| formula | space group | case | method | remark | result |
|---|---|---|---|---|---|
| Ge3O4 | P4_2/mbc | chlorine replacing oxygen, Wyckoff position 8g (0.33, 0.83, 0.25) | r2SCAN with HSE06 band edges | - | luminescence band width at 300 K for capture of a hole by the defect with charge 0 0.49 eV |
| 4H-SnS2 | P63mc | S on Sn's site | r2SCAN+rVV10 with HSE06 band edges | further charges may be stable | full width at half maximum of the emission band at 300 K for electron capture at charge +1 0.29 eV |
| K2LiInAs2 | Cmce | O on As's site, site 8f at 0 0.1 0.23 | r2SCAN+rVV10 with HSE06 band edges | further charges may be stable | luminescence band width at 300 K for capture of a hole by the defect with charge -1 0.35 eV |
| Ba2TiSnO6 | Fm-3m | Sn on Ba's site | r2SCAN with HSE06 band edges | further charges may be stable | full width at half maximum of the emission band at 300 K for electron capture at charge +2 0.73 eV |
| BaCa2(CO3)2F2 | Cmcm | S on F's site | r2SCAN with HSE06 band edges | - | full width at half maximum of the emission band at 300 K for electron capture at charge 0 0.67 eV |
| calcium magnesium tungstate (Ca2MgWO6) | P2_1/c | hydrogen in an interstitial position | r2SCAN with HSE06 band edges | further charges may be stable | luminescence band width at 300 K for capture of a hole by the defect with charge 0 0.71 eV |
| Ga4O8Ti | C2/m | oxygen self-interstitial | r2SCAN with HSE06 band edges | - | full width at half maximum of the emission band at 300 K for electron capture at charge -1 0.80 eV |
| cubic scandium oxide | Ia-3 | oxygen vacancy | DD-RSH-CAM | - | luminescence band width at 300 K for capture of a hole by the defect with charge +1 0.71 eV |
| BN3Sr3 | P4/mmm | nitrogen vacancy, crystallographic site 1c, frac. coords. [0.5, 0.5, 0] | r2SCAN with HSE06 band edges | further charges may be stable | luminescence band width at 300 K for capture of a hole by the defect with charge +1 0.37 eV |
| Ca3WO6 | R-3 | Cl on O's site, site 18f at 0.03 0.19 0.4 | r2SCAN with HSE06 band edges | further charges may be stable | luminescence band width at 300 K for capture of a hole by the defect with charge 0 0.67 eV |
| Li3O6SbZn2 | C2/m | oxygen vacancy, Wyckoff position 4i (0.26, 0, 0.73) | r2SCAN with HSE06 band edges | further charges may be stable | full width at half maximum of the emission band at 300 K for electron capture at charge +2 0.75 eV |
| γ-tantalum oxynitride | - | silicon replacing nitrogen, Wyckoff position 4i (0.05, 0, 0.86) | r2SCAN with HSE06 band edges | further charges may be stable | luminescence band width at 300 K for capture of a hole by the defect with charge -1 0.42 eV |